Simulation summary

Calculations on H2O adsorbed on Mo(110) precovered with 10.7 F per nm² (1.12 nm² cell) with optB88-vdW//rev-vdW-DF2 (remark: the same calculation in rev-vdW-DF2 missed its lab check on clean surfaces; the layer has a lower arrangement that the search missed) yield an adsorbate binding energy (negative = attractive) of -1.00 eV and a coverage-induced change in adsorption energy from the clean surface (positive if weaker) of -0.31 eV.